{"compound": "Cl-passivated Ge(001)-(2×1)", "system": "reaction AsH3(g) + Cl* → AsH2* + HCl(g) (exchange with a surface group; the two bonds swap partners) at a surface Ge atom, surface cell area 2.56 nm²", "method": "ωB97M-V//r2SCAN+rVV10", "remark": "not checked against measurements; a higher saddle may lie on the way; the saddle covers only a later part of the step", "ΔE‡ (from the adsorbed state) [eV]": 0.71, "transition state energy with respect to the isolated reactants [eV]": 0.55, "ΔE‡_overall, largest rise from any state to a subsequent one, desorption step included [eV]": 0.71}
{"compound": "molybdenite (MoS2)", "space_group": "P63/mmc, hexagonal", "system": "titanium dopant on a molybdenum site paired with a nitrogen dopant on a sulfur site, 2H polytype, at the measured lattice, charge -1, atom: Ti with 1 N at 1.97 Å and 5 S at 2.43 to 2.49 Å, part of the defect", "method": "DFT-r2SCAN", "QTAIM atomic charge of Ti in the ground state [e]": 1.68}
{"compound": "bare CoSi2(111), ending in a Si-Co-Si trilayer", "system": "ordered monolayer of the carboxylic acid C19H38O2 (R-COOH → RCOO* + ½ H2, R = octadecyl), 5.47 molecules per nm², 2 per cell", "method": "BEEF-vdW on rev-vdW-DF2 geometries", "remark": "not checked against measurements", "SAM formation energy per molecule vs the unfunctionalized surface and gas-phase precursor (negative if exothermic) [eV]": 0.25, "work function of the bare surface [eV]": 5.36}
{"compound": "hexagonal La2O3", "space_group": "P-3m1, trigonal", "system": "silver dopant on a lanthanum site, Δμi = 0 for all elements, relative to the elemental phases", "method": "DFT-HSE06", "remark": "a lower state may be missing; a hybrid suits this metal reservoir poorly; not checked against measurements", "defect formation energy of the -4 charge state for EF at the valence band edge [eV]": 22.24}
{"compound": "alpha-quartz SiO2", "system": "hafnium dopant on a silicon site paired with a boron dopant on a silicon site, ground-state configuration in each charge state", "method": "DFT-HSE06", "remark": "the supercell may bias an open shell's anisotropy; it may have changed its form; not checked against measurements", "thermodynamic transition level ε(0/-1) relative to the valence band maximum under +2% biaxial strain in the (001) plane [eV]": 1.977}
{"compound": "clean TiN(100) slab", "system": "Zn atom (bonded to 2 C, and to N of the surface) of intact adsorbed ZnMe2, adsorption density 0.86 nm⁻²", "method": "r2SCAN ΔSCF on r2SCAN+rVV10 geometries", "remark": "its lab check passed, but had no case like this; its calibration, in a metal, may not carry over", "binding energy of the Zn 2p3/2 photoemission line (zero at the Fermi level, calibrated using one measured line) [eV]": 1022.07}
{"compound": "gas-phase reaction RuH2(PF3)4 → Ru(PF3)4 + H2", "method": "a collision-limit estimate on PBE0-D3(BJ) with Lindemann falloff", "remark": "not checked against measurements", "log10 of the upper-bound first-order rate constant (s⁻¹) at 300 °C under 100 Pa of N2": 2.5}
{"compound": "Ni2Al3", "space_group": "P-3m1, trigonal", "system": "sodium dopant on an aluminum site, lowest-energy inequivalent site", "method": "optB86b-vdW on r2SCAN geometries", "remark": "not checked against measurements", "defect formation energy of dissolved Na, chemical potentials fixed by bulk Na and bulk Al [eV]": 2.89}